Calculated properties

Task: estimate the r2SCAN+rVV10 result for the reaction MoO2Cl2 → MoO2Cl* + Cl* at a full inhibitor layer of butanal (bound by butanal → C4H7O* + H*; 3.8 per nm²), less one molecule per cell, on bare C54-phase TiSi2(001) (1.57 nm² supercell) (remark: an unconfirmed saddle; the inhibitors move aside, over an unknown barrier; the slab has a lower form).
Answer: reacting Mo-Cl distance at the transition state 2.45 Å, reacting Mo-Si distance at the transition state 2.57 Å and reacting Cl-Ti distance at the transition state 3.32 Å

Task: estimate the r2SCAN+rVV10 result for the reaction MoCl5 → MoCl4* + Cl* at a full inhibitor layer of 1-hexyne (bound by BuCCH → C6H9* + ½ H2; 5.6 per nm²) on bare TiN(100) (1.78 nm² cell) (remark: the inhibitors move aside, over an unknown barrier).
Answer: reacting Mo-Cl distance at the transition state 3.07 Å and reacting Cl-Ti distance at the transition state 2.32 Å

Task: estimate the r2SCAN+rVV10 result for the reaction MoCl5 → MoCl4* + Cl* at a full inhibitor layer of ethanethiol (bound by EtSH → C2H5S* + ½ H2; 5.9 per nm²), less one molecule per cell, on clean (110) facet of Mo (1.54 nm² supercell) (remark: an unconfirmed saddle; the inhibitors move aside, over an unknown barrier).
Answer: reacting Mo-Cl distance at the transition state (shorter of two) 2.59 Å, reacting Mo-Cl distance at the transition state (longer of two) 2.68 Å and reacting Mo-Mo distance at the transition state 3.33 Å